r²SCAN+rVV10 run on W(110) with 3.5 Cl per nm² on its terrace, etch step *WO2Cl + *Cl → WO2Cl2(g) (the W is an adatom, and takes Cl from the terrace), 1.13 nm² cell finished: W-Cl separation at the saddle point (bond formed in the reaction) = 3.07 Å, W–Cl separation at the saddle point (shortest of 3 bonds broken in the reaction) = 2.42 Å, W–Cl separation at the saddle point (longest of 3 bonds broken in the reaction) = 3.43 Å, lower bound on the imaginary frequency of the transition state = 91 1/cm